Computed values

Formula  Space group  observed  Functional  Result
Bi2O2S  Pnnm  -  r²SCAN, of the electrons alone, at long wavelengths  index of refraction (n) 3.064; refractive index anisotropy (Δn) 0.284
Ca4Ge3Si2O14  P321  -  r²SCAN, of the electrons alone, at long wavelengths  index of refraction (n) 1.756; refractive index anisotropy (Δn) 0.003
SrRe2O8  P4/nnc  -  r²SCAN, of the electrons alone, at long wavelengths  index of refraction (n) 1.570; refractive index anisotropy (Δn) 0.018
Au3NaS2  R-3m  -  r²SCAN, of the electrons alone  index of refraction (n) 2.229
CuNa2P  Cmcm  -  r²SCAN, of the electrons alone, at long wavelengths  index of refraction (n) 2.960; refractive index anisotropy (Δn) 1.119
KNaV2O6  C2/c  -  r²SCAN, of the electrons alone, at long wavelengths  index of refraction (n) 1.759; refractive index anisotropy (Δn) 0.178
matlockite-type SrIF  -  -  r²SCAN, of the electrons alone, at long wavelengths  index of refraction (n) 1.798; refractive index anisotropy (Δn) 0.093
huntite-type HoAl3B4O12  -  -  r²SCAN, of the electrons alone, at long wavelengths  index of refraction (n) 1.754; refractive index anisotropy (Δn) 0.073
NbO5As  P4/n  -  r²SCAN, of the electrons alone, at long wavelengths  index of refraction (n) 2.018; refractive index anisotropy (Δn) 0.057
ZrO2  P42/nmc  ZrO2 (baddeleyite, P21/c): size of the birefringence 0.07 (greatest minus least index); ZrO2 (tetragonal, P42/nmc): refractive index 2.05 (film, visible region, approximate)  r²SCAN, of the electrons alone, at long wavelengths  index of refraction (n) 2.253; refractive index anisotropy (Δn) 0.132
BrF3  P212121  -  r²SCAN, of the electrons alone, at long wavelengths  index of refraction (n) 1.694; refractive index anisotropy (Δn) 0.341
PaCsB2O6  Pmn2_1  -  r²SCAN, of the electrons alone, at long wavelengths  index of refraction (n) 1.733; refractive index anisotropy (Δn) 0.036
SbI3  C2/m  SbI3 (R-3): refractive index 2.78 (at 589 nm, 298 K), size of the birefringence 0.46 (single crystal, at 700 nm, 295 K, uniaxial negative)  r²SCAN, of the electrons alone, at long wavelengths  index of refraction (n) 2.397; refractive index anisotropy (Δn) 0.606
Bi2HgSe2Br4  C2/m  -  r²SCAN, of the electrons alone, at long wavelengths  index of refraction (n) 2.675; refractive index anisotropy (Δn) 0.555
Zn4TeS3  P-43m  -  r²SCAN, of the electrons alone  index of refraction (n) 2.466; refractive index anisotropy (Δn) 0.000
ReLuCaO6  P2  -  r²SCAN, of the electrons alone, at long wavelengths  index of refraction (n) 1.833; refractive index anisotropy (Δn) 0.059
AlBe2LiS4  I-42m  -  r²SCAN, of the electrons alone  index of refraction (n) 2.132; refractive index anisotropy (Δn) 0.014
MgCN2  P6_3/mmc  -  r²SCAN, of the electrons alone, at long wavelengths  index of refraction (n) 1.791; refractive index anisotropy (Δn) 0.506
BaLa2MgO5  I4/mcm  -  r²SCAN, of the electrons alone, at long wavelengths  index of refraction (n) 2.057; refractive index anisotropy (Δn) 0.085
NbO2F  P4/mmm  -  r²SCAN, of the electrons alone  index of refraction (n) 2.224; refractive index anisotropy (Δn) 0.791
PbSb2S4  R-3m  -  r²SCAN, of the electrons alone, at long wavelengths  index of refraction (n) 3.696; refractive index anisotropy (Δn) 1.129
AlScCO  R-3m  -  PBEsol, of the electrons alone, at long wavelengths  index of refraction (n) 2.997; refractive index anisotropy (Δn) 0.360
RbBO2  R-3m  -  r²SCAN, of the electrons alone, at long wavelengths  index of refraction (n) 1.402; refractive index anisotropy (Δn) 0.114
CsNbMoO6  Cc  -  r²SCAN, of the electrons alone, at long wavelengths  index of refraction (n) 2.151; refractive index anisotropy (Δn) 0.102